{"formula": "tetragonal NbPt2Ti5", "sg": "P-4m2", "xc": "DFT-r2SCAN", "main component Vzz of the EFG tensor at Pt [×10²¹ V/m²]": 3.02, "asymmetry parameter of the electric field gradient at Pt": 0.39}
{"formula": "monoclinic O4Se4TiY4", "sg": "C2/m", "xc": "r2SCAN+SOC", "remark": "The undoped crystal's own electrons and holes change the coefficient by 10 μV/K or more up to 10¹⁸ per cm³ at 600 K and up to 10²⁰ at 900 K, and the second set's often at heavier doping and lower temperature too. Those values, of which some even have their sign reversed, hang on the gap, and on giving electrons and holes the same relaxation time. r2SCAN usually makes a gap too narrow. HSE06 gives these bands a gap of 1.18 eV", "undoped Seebeck coefficient along the best-conducting direction at room temperature [uV/K]": -237, "thermoelectric power of the undoped crystal along its second-best conducting axis at room temperature [uV/K]": 383}
{"formula": "tetragonal BaN2Zr", "sg": "P4/nmm", "case": "Ba_Zr, at the allowed chemical potentials that minimize its formation energy", "xc": "r2SCAN with HSE06 band edges", "formation energy E_f of the defect with charge -1 for a Fermi level at the top of the valence band [eV]": 3.46, "formation energy E_f of the defect with charge -2 for a Fermi level at the top of the valence band [eV]": 4.89}
{"formula": "BaRuO5", "sg": "R-3c", "xc": "DFT-r2SCAN", "electron effective mass including polaronic renormalisation [m_0]": 14}
{"formula": "monoclinic CsMnO8Se2", "sg": "C2/m", "xc": "r2SCAN+SOC", "Mn orbital moment for magnetization along [1 0 −4] [μB]": -0.005}
{"formula": "trigonal MnO6PaTl", "sg": "P312", "xc": "DFT-r2SCAN", "energy above the ground-state hull [meV atom⁻¹]": 116}
{"formula": "triclinic Cu2Ir2Ni7", "sg": "P-1", "xc": "DFT-r2SCAN", "main component Vzz of the EFG tensor at Ir [×10²¹ V/m²]": 1.88, "asymmetry parameter of the electric field gradient at Ir": 0.02, "magnitude of CQ(Ir) [MHz]": 37.1, "highest nuclear quadrupole resonance frequency of iridium [MHz]": 18.5}
{"formula": "Mg6AuZn", "sg": "I4/mmm", "xc": "DFT-r2SCAN", "main component Vzz of the EFG tensor at Au [×10²¹ V/m²]": 2.31, "asymmetry parameter of the electric field gradient at Au": 0.00, "magnitude of CQ(Au) [MHz]": 30.6, "highest nuclear quadrupole resonance frequency of gold [MHz]": 15.3}
{"formula": "orthorhombic BiVO4(010) covered by TiGa3(112)", "xc": "r2SCAN+rVV10 with HSE06 band edges", "remark": "this method failed a lab check: a barrier's change between two metals on one substrate", "φBn [eV]": 0.20}
{"formula": "hexagonal Cl3Zr", "sg": "P63/mcm", "xc": "revPBE+D3", "calculated band-gap energy [eV]": 0.0}
{"formula": "Mg3RhAu2In3", "sg": "P-62m", "case": "197Au Mössbauer spectrum", "xc": "DFT-r2SCAN", "electric quadrupole splitting at the gold nucleus [mm/s]": 2.07, "main component Vzz of the EFG tensor at Au [×10²¹ V/m²]": 19.5, "asymmetry parameter of the electric field gradient at Au": 0.00}
{"formula": "monoclinic Mo2O7Zn", "sg": "P21", "xc": "GW (G0W0@r2SCAN)", "calculated band-gap energy [eV]": 5.8}